- HfO₂(1 0 0) surface [P4₂/nmc], 7.1 Å thick film: DFT (LDA) (remark: doubtful: it includes the strain energy of another functional's geometry) γ_surf 1.4 J/m²
- rock-salt BaO [Fm-3m], (001) surface, 8.2 Å film: SevenNet-l3i5 (machine-learned potential) γ_surf 0.3 J/m²
- wurtzite InN(112̄0) surface [P6₃mc], 5.3 Å thick film: DFT (PBEsol) (remark: doubtful: it includes the strain energy of another functional's geometry) γ_surf 1.5 J/m²
- ordered Mg₀.₂Cd₀.₈Se(112̄0) surface [R3m], 6.5 Å thick film: PBEsol+D3 (remark: doubtful: it includes the strain energy of another functional's geometry) γ_surf 0.6 J/m²